First-principles data

| crystal | case | functional | remark | isotropic ¹⁷⁷Hf hyperfine coupling a [MHz] | axial ¹⁷⁷Hf hyperfine coupling b (A∥ = a + 2b) [MHz] |
|---|---|---|---|---|---|
| ferroelectric orthorhombic HfO2 | Al–F complex (Al(Hf)–F(O)), charge -1, spin 1/2, on the O site with 3 Hf at a mean 2.10 Å, about C1 symmetry, nucleus: Hf with 7 O at 2.05 to 2.28 Å, 3.24 Å from the atom with the most spin | HSE06 | hardly checked against measurements for such a metal; this charge is never the stable one; the electron may be partly the host's own; the orbital term is left out, and may be large; the isotropic part lacks core polarization | -1.08 | 7.94 |